rhombohedral LaScRu2O6 (R3)
functional: OFR2
remark: doubtful: it includes the strain energy of another functional's geometry
formation enthalpy: -2.17 eV per atom

monoclinic In5GaSb6 (C2), (100) slab, 20.5 Å slab
functional: r²SCAN
ionization energy: 4.68 eV

orthorhombic Ca2MgTeS2 (Immm)
functional: r²SCAN
remark: doubtful
average electron effective mass: 0.45 m0

orthorhombic CaPtPb2O6 (Cmmm), neutral Ca-on-Pb antisite defect, supercell size: 30 atoms
functional: r²SCAN
average nearest-neighbor outward relaxation at the defect site: 0.116 Å
maximum host-atom displacement: 0.138 Å

monoclinic ordered In0.6Ga0.4As0.8Sb0.2 (Cm), (010) slab, 8.5 Å slab
functional: HISS
computed E_gap: 1.85 eV

triclinic In5AlP3As3 (P1), Si substituting for P (site 3 of 3), 1 out of 6
functional: r²SCAN
unit-cell parameter a: 4.155 Å
lattice constant b: 6.912 Å
cell parameter along the c axis: 11.16 Å
mean distance between the dopant and its 4 nearest neighbours: 2.534 Å
change in average atomic volume: 0.756 %

NbVO5 (P-1)
functional: mBEEF
remark: doubtful: it includes the strain energy of another functional's geometry
formation enthalpy: -2.68 eV per atom

tetragonal V5GaB2 (I4/mcm)
functional: r2SCAN+SOC
DOS near E_F (about ±0.4 eV): 0.571 states/eV per atom

cubic PdNiSb (F-43m), (110) slab, 10.4 Å slab
functional: PBEsol
DOS near E_F (about ±0.2 eV): 0.743 states/eV per atom

WVS4 (P-3m1), Cr substituting for V, 1 in 6
functional: rVV10
substitutional energy: 0.81 eV

tetragonal Zr2MoAu (P4/mmm), neutral Mo-on-Zr antisite defect, supercell size: 32 atoms
functional: r2SCAN+SOC
DOS near E_F (about ±0.4 eV): 0.751 states/eV per atom

trigonal Cd2SnS2Se (P3m1), As substituting for Se, 1 out of 4
functional: r²SCAN
unit-cell parameter a: 3.977 Å
cell parameter along the c axis: 9.783 Å
mean distance between the dopant and its 6 nearest neighbours: 2.828 Å
change in average atomic volume: -1.144 %

tetragonal V2W (I4/mmm), neutral missing W atom, supercell size: 27 atoms
functional: PBEsol
DOS near E_F (about ±0.4 eV): 1.241 states/eV per atom

monoclinic Zr2Ti2C3 (C2/m), (001) slab, 15.8 Å slab
functional: HSE06
DOS near E_F (about ±0.2 eV): 0.462 states/eV per atom

monoclinic Mg2TeCl2 (C2/m)
functional: r2SCAN+D3(BJ)
mean atomic volume: 23.8 A^3/atom

tetragonal AuCu2 (I41/amd), (001) slab, 5.7 Å slab
functional: r²SCAN
remark: doubtful
work function: 4.78 eV

Ti2N2S (Cmc21)
functional: PBEsol
mean atomic volume: 17.7 A^3/atom

hexagonal WAl5 (P6322), Lu substituting for W, 1 out of 8
functional: HSE06
remark: doubtful
substitutional energy: 1.12 eV

rhombohedral Fe4CoAl2 (R-3m), (0001) slab, 17.3 Å slab
functional: vdW-DF2
net magnetic moment μ: 1.22 μ_B/atom

monoclinic Y6BiSe5 (C2/m), (010) slab, 12.3 Å slab
functional: r2SCAN+SOC
work function: 2.68 eV

tetragonal YNi3Si3 (I4/mmm)
functional: r2SCAN-L
DOS near E_F (about ±0.4 eV): 0.374 states/eV per atom

trigonal Al5BN3As3 (P3m1), C substituting for N (site 1 of 3), 1 out of 12
functional: r²SCAN
remark: doubtful
substitutional energy: 1.14 eV

orthorhombic PbCd4Te5 (Imm2)
functional: PBEsol
formation enthalpy: -0.31 eV per atom

tetragonal Fe3Co4Ga (P4/mmm), neutral Ga-on-Co antisite defect, supercell size: 32 atoms
functional: r²SCAN
average nearest-neighbor outward relaxation at the defect site: 0.024 Å
maximum host-atom displacement: 0.089 Å